Computed values

clean Ge(111)-(2×2) adatom reconstruction, neutral S atom on Ge's site, periodic surface cell, 1.66 nm²
functional: rev-vdW-DF2//r²SCAN+rVV10
remark: r2SCAN+rVV10 missed its lab check
segregation energy from the sixth atomic layer to the top atomic layer (a threefold site), negative if favourable: -1.73 eV
segregation energy, 6th atomic layer → 3rd atomic layer (negative = favourable): -1.10 eV